Computed values

According to r²SCAN, a vanadium-for-Ti substitution in Nb3Ti2Ge3 (P63/mcm) (1 in 8) (remark: doubtful: the cells may differ in a second way, such as a distortion that only some of them made, so their differences needn't come from the stated change) has a lattice constant c of 5.166 angstrom and a lattice volume change on a per-atom basis of -0.486 %.

At the HSE level, an Ir-for-Co substitution (Ir_Co) in CuCo3S8 (R-3) (1 in 6) shows a total magnetic moment per cell of 4 μ_B and a largest on-site spin moment of 1.330 μ_B.